DFT results

hybrid DFT (HSE06) run on tetragonal Hg₂CdZnS₄ in I4̄, tetragonal, carriers: both finished: minimum vertical separation between the two highest valence bands near the VBM (HSE06) = 0.00 eV
r2SCAN+rVV10 run on monoclinic CsAlTe₃ in P2₁/c, monoclinic finished: density ρ = 4.59 g/cm3, energy above the convex hull of competing phases = 8 meV atom⁻¹, atomization energy per atom = 3.20 eV atom⁻¹
DFT (PBEsol) run on half-Heusler MgCuBi in F-43m finished: volume = 21.2 Å^3/atom
DFT (r2SCAN) run on tetragonal LaNi₉Si₂ in I4₁/amd, tetragonal finished: bulk modulus B0 = 179 GPa
DFT (r2SCAN) run on hexagonal Ba₃MgIr₂O₉ in P6₃/mmc, hexagonal finished: maximum local magnetic moment = 0.73 μ_B, saturation magnetization = 0.00 T, modulus of the electron spin polarization P(EF) = 0.00 %, energy change from FM to the most stable non-FM ordering = -6.7 meV per magnetic atom
r2SCAN+rVV10 run on monoclinic CrAl₃₁Bi₁₆Sb₁₆ in C2, monoclinic finished: maximum local magnetic moment = 3.48 μ_B, saturation magnetization = 0.00 T, energy change from FM to the most stable non-FM ordering = -2 meV per magnetic atom
HSEsol run on orthorhombic BaZn₂O₃ in Immm, orthorhombic finished: calculated energy gap = 3.19 eV
r2SCAN+rVV10 run on orthorhombic SrGaAlTe₄ in I222, orthorhombic finished: formation energy from the elements = -0.92 eV atom⁻¹
r2SCANh run on triclinic PbMg₈Cd₇O₁₆ in P1̄, triclinic finished: calculated energy gap = 2.29 eV
DFT (r2SCAN) run on orthorhombic Hf₅Zr₅Ga₆ in Amm2, orthorhombic, (101) face finished: surface formation energy = 1.87 J m⁻²
a search for surface states (r2SCAN) run on half-Heusler TiNiSn in F-43m, face: (1 1 0) finished: calculated Eg(surface) = 0.18 eV
r2SCAN+rVV10 run on orthorhombic TbAgAs₂ in Pnma, orthorhombic finished: formation energy from the elements = -0.91 eV atom⁻¹